Calculated properties

- Sc2TiO5 (Cmcm): DFT-r2SCAN average surface energy of the equilibrium crystal shape 0.98 J m⁻², area fraction of the dominant facet family in the Wulff shape 46 %, flatness of the equilibrium crystal habit 1.186, degree of elongation of the equilibrium particle shape 1.05, equilibrium morphology sphericity 0.87, formation energy at a particle size of 5 nm -3.551 eV atom⁻¹
- TiCo (Pm-3m): DFT-PBEsol average surface energy of the equilibrium crystal shape 2.01 J m⁻², flatness of the equilibrium crystal habit 1, degree of elongation of the equilibrium particle shape 1, equilibrium morphology sphericity 0.91, formation energy at a particle size of 5 nm -0.194 eV atom⁻¹
- V7Sn (I4/mmm), face: (0 0 1): DFT-PBEsol average surface energy of the equilibrium crystal shape 2.34 J m⁻², area fraction of the dominant facet family in the Wulff shape 31 %, flatness of the equilibrium crystal habit 1.13, degree of elongation of the equilibrium particle shape 1, equilibrium morphology sphericity 0.96, formation energy at a particle size of 5 nm 0.222 eV atom⁻¹
- cubic Sr2Si (Fm-3m): r2SCAN+rVV10 average surface energy of the equilibrium crystal shape 0.517 J m⁻², flatness of the equilibrium crystal habit 1, degree of elongation of the equilibrium particle shape 1, equilibrium morphology sphericity 0.85, formation energy at a particle size of 5 nm -0.290 eV atom⁻¹
- Sc4Mg (C2/m): r2SCAN+rVV10 average surface energy of the equilibrium crystal shape 1.30 J m⁻², area fraction of the dominant facet family in the Wulff shape 19 %, flatness of the equilibrium crystal habit 1.051, degree of elongation of the equilibrium particle shape 1.01, equilibrium morphology sphericity 0.95, formation energy at a particle size of 5 nm 0.264 eV atom⁻¹
- Ti10O13 (C2/m): DFT-r2SCAN average surface energy of the equilibrium crystal shape 1.10 J m⁻², area fraction of the dominant facet family in the Wulff shape 36 %, flatness of the equilibrium crystal habit 1.01, degree of elongation of the equilibrium particle shape 1.16, equilibrium morphology sphericity 0.82, formation energy at a particle size of 5 nm -2.896 eV atom⁻¹
- HfTa2 (I4/mmm): DFT-r2SCAN average surface energy of the equilibrium crystal shape 2.22 J m⁻², area fraction of the dominant facet family in the Wulff shape 30 %, flatness of the equilibrium crystal habit 1.052, degree of elongation of the equilibrium particle shape 1, equilibrium morphology sphericity 0.96, formation energy at a particle size of 5 nm 0.434 eV atom⁻¹
- Cr5Te4Se4 (C2/m): DFT-r2SCAN average surface energy of the equilibrium crystal shape 0.43 J m⁻², area fraction of the dominant facet family in the Wulff shape 56 %, flatness of the equilibrium crystal habit 1.14, degree of elongation of the equilibrium particle shape 1.17, formation energy at a particle size of 5 nm -0.518 eV atom⁻¹
- ordered Hf0.75Zr0.25N (P-6m2): DFT-r2SCAN average surface energy of the equilibrium crystal shape 2.20 J m⁻², flatness of the equilibrium crystal habit 1, degree of elongation of the equilibrium particle shape 1.24, equilibrium morphology sphericity 0.94, formation energy at a particle size of 5 nm -1.736 eV atom⁻¹
- DyBiSe3 (Pnma): r2SCAN+rVV10 average surface energy of the equilibrium crystal shape 0.53 J m⁻², area fraction of the dominant facet family in the Wulff shape 36 %, flatness of the equilibrium crystal habit 1.21, degree of elongation of the equilibrium particle shape 1.3, formation energy at a particle size of 5 nm -1.186 eV atom⁻¹
- niggliite (PtSn): r2SCAN+rVV10 average surface energy of the equilibrium crystal shape 1.429 J m⁻², area fraction of the dominant facet family in the Wulff shape 38 %, flatness of the equilibrium crystal habit 1, degree of elongation of the equilibrium particle shape 1.24, equilibrium morphology sphericity 0.95, formation energy at a particle size of 5 nm -0.390 eV atom⁻¹
- ThSc2 (Cmcm): DFT-r2SCAN average surface energy of the equilibrium crystal shape 1.23 J m⁻², flatness of the equilibrium crystal habit 1.01, degree of elongation of the equilibrium particle shape 1.02, equilibrium morphology sphericity 0.96, formation energy at a particle size of 5 nm 0.331 eV atom⁻¹